Simulation summary

Compound, Space group, Method, Mean electron effective mass [electron masses]
MgCdSeS, #156, r²SCAN+rVV10, 0.19
LiAg3Br4, I-42m, r²SCAN+rVV10, 0.31
Li2MgNpS4, #10, DFT (r2SCAN), 9.10
strontium tellurate (SrTeO4), #60, DFT (r2SCAN), 0.57
BaCu(CO3)2, P-1, DFT (r2SCAN), 14.00
Pb2PdBr6, P21/c, r²SCAN+rVV10, 2.40
AgInSiSe4, #82, r²SCAN+rVV10, 0.22
KNaFeSi4O10, #2, r²SCAN+U, 0.54